* wurtzite GaN in P63mc, S on N's site next to a vacancy of Ga, charge 0, spin 1, about C1 symmetry, nucleus: Ga with 4 N at 1.93 to 1.95 Å, 1.93 Å from the atom with the most spin: PBEsol on HSE06 geometries (remark: the isotropic part lacks core polarization) ⁶⁹Ga isotropic hyperfine coupling -42.9 MHz, axial hyperfine coupling constant b of ⁶⁹Ga (with A∥ = a + 2b) 0.66 MHz
* β-Ga2O3, Ga-site Ca adjacent to Ga-site Fe, charge +1, spin 3/2, on the Ga site with 6 O at a mean 2.00 Å and the Ga site with 6 O at a mean 2.00 Å, about C1 symmetry, nucleus: Ga with 6 O at 1.91 to 2.11 Å, 3.06 Å from the atom with the most spin: r2SCAN on HSE06 geometries (remark: the ground state is unsure; the isotropic part lacks core polarization; in a test radical the isotropic part was over 25% off the all-electron value) ⁶⁹Ga isotropic hyperfine coupling 2.88 MHz, axial hyperfine coupling constant b of ⁶⁹Ga (with A∥ = a + 2b) 0.87 MHz
* zinc-blende GaP in F-43m, P on Ga's site, charge -1, spin 1/2, about C3v symmetry, nucleus: Ga with 4 P at 2.35 to 2.37 Å, 3.99 Å from the atom with the most spin, mean of 6 alike: PBEsol on HSE06 geometries (remark: the isotropic part lacks core polarization) ⁶⁹Ga isotropic hyperfine coupling -8.01 MHz, axial hyperfine coupling constant b of ⁶⁹Ga (with A∥ = a + 2b) 0.96 MHz
* zinc-blende GaAs, Ga on the As site adjacent to a vacancy on the As sublattice, charge +2, spin 1/2, about Cs symmetry, nucleus: Ga with 4 As at 2.45 to 2.47 Å, 6.15 Å from the atom with the most spin, mean of 2 alike: DD-PBE0 on HSE06 geometries (remark: probably depends on the cell's size; the isotropic part lacks core polarization) ⁶⁹Ga isotropic hyperfine coupling 18.1 MHz, axial hyperfine coupling constant b of ⁶⁹Ga (with A∥ = a + 2b) 6.22 MHz
* theta-Al2O3, Al-site Ga adjacent to Al-site Mg, charge 0, spin 1/2, on the Al site with 4 O at a mean 1.77 Å and the Al site with 6 O at a mean 1.93 Å, about C1 symmetry, nucleus: Ga with 4 O at 1.82 to 1.84 Å, part of the defect, 4.23 Å from the atom with the most spin: DD-PBE0 on HSE06 geometries (remark: HSE06, which gave the structure, may spread the hole too far; the isotropic part lacks core polarization) ⁶⁹Ga isotropic hyperfine coupling -2.12 MHz, axial hyperfine coupling constant b of ⁶⁹Ga (with A∥ = a + 2b) 0.22 MHz